La₂Pt₃AgGe₄ (space group No. 115), neutral Ge on the Pt site (5-fold site), 30-atom cell, from the pure elements / r²SCAN / ΔEf: 1.72 eV
Mo9NiSi6 (space group C2), neutral Mo vacancy (15-fold site), 32-atom cell, from the pure elements / HSE (remark: doubtful: it includes the strain energy of another functional's geometry) / ΔEf: 2.23 eV
WMo3N2 (space group P-4m2), neutral Mo vacancy (site 3 of 3), 24-atom cell, from the pure elements / mBEEF (remark: doubtful: it includes the strain energy of another functional's geometry) / ΔEf: 0.85 eV
alpha′-AlH₃, neutral vacancy on the H sublattice (site 4 of 4), 72-atom cell, Al-rich / vdW-DF (remark: doubtful: it includes the strain energy of another functional's geometry) / ΔEf: 1.19 eV
CoNi₂Cu₃Al₆ (space group No. 65), neutral vacancy on the Al sublattice (14-fold site), 24-atom cell, from the pure elements / GGA-PBEsol / ΔEf: 2.19 eV
Hf₄NbCN₄ (space group No. 160), neutral vacancy on the Hf sublattice (site 1 of 4), 30-atom cell, from the pure elements / r²SCAN (remark: doubtful) / ΔEf: 1.86 eV
Ca₅P₃H (space group No. 193), neutral vacancy on the P sublattice, 36-atom cell, from the pure elements / DFT-LDA (remark: doubtful: it includes the strain energy of another functional's geometry) / ΔEf: 4.07 eV
Ti₁₀NiSnSb₄ (space group No. 5), neutral Ni on the Ti site (15-fold site), 32-atom cell, from the pure elements / optPBE-vdW (remark: doubtful: it includes the strain energy of another functional's geometry) / ΔEf: 0.80 eV
Ni7Ge4 (space group P-6m2), neutral Ni-on-Ge antisite (10-fold site), 33-atom cell, Ni-rich / r²SCAN / ΔEf: -0.35 eV
Sn₃GeSi₂ (space group No. 8), neutral Sn on the Ge site, 36-atom cell, from the pure elements / GGA-PBEsol / ΔEf: 0.08 eV
BaCeN₂ (space group No. 194), neutral vacancy on the Ce sublattice, 32-atom cell, from the pure elements / MACE-MPA-0 (machine-learned potential) / ΔEf: 8.28 eV
Ga₇P₃AsSb₃ (space group No. 8), neutral vacancy on the Ga sublattice (site 1 of 7), 42-atom cell, from the pure elements / GGA-PBEsol (remark: doubtful) / ΔEf: 1.42 eV